DFT results

According to PET-OMat-S (machine-learned potential), SnNaSb in P4/nmm has a formation energy of -0.13 eV atom⁻¹.
As measured, GeSb2Te4 (R-3m) has a formation enthalpy of -0.1172 eV/atom (layered tetradymite-like, 298 K, silver-saturated, extrapolated from 455-505 K, EMF of galvanic cells). At the LDA level, GeSb2Te4 (GST124) in R-3m (remark: doubtful: it includes the strain energy of another functional's geometry) shows a formation energy of -0.01 eV atom⁻¹.
As measured, GeSe (Pnma) has a formation enthalpy of -0.26066 eV/atom (298.15 K). According to r2SCAN, rock-salt GeSe in Fm-3m has a formation energy of -0.14 eV atom⁻¹.
At the r2SCAN level, ordered Ta0.5Nb0.5Bi in Imm2 (remark: doubtful: it includes the strain energy of another functional's geometry) shows a formation energy of 0.44 eV atom⁻¹.
Experiment gives BaTiO3 (P4mm) a formation enthalpy of -1659.8 kJ/mol (298 K). According to PBE, BaTiO3 (barium titanate) in Amm2 has a formation energy of -3.07 eV atom⁻¹.
At the PBE level, ordered MgS0.2Se0.6Te0.2 in Imm2 shows a formation energy of -1.20 eV atom⁻¹.
At the PBE level, ordered Si1.5Ge0.5C in Cmc21 shows a formation energy of 0.15 eV atom⁻¹.
In experiments on TiO2 (P42/mnm), the formation enthalpy is -942 kJ/mol, or -3.25 eV/atom (rutile, 298 K). At the PBEsol level, rutile TiO2 in P42/mnm shows a formation energy of -3.09 eV atom⁻¹.